Computed values

compound & space group & case & functional & electron affinity [eV] \\
\hline
dibarium trisilicate (100) & #14 & O termination above Ba, from the bulk band edges & r2SCAN & 1.17 \\
LuCu$_2$O$_4$ (11-1) & #15 & O termination above O and 3 Cu, from the bulk band edges & r2SCAN & 6.44 \\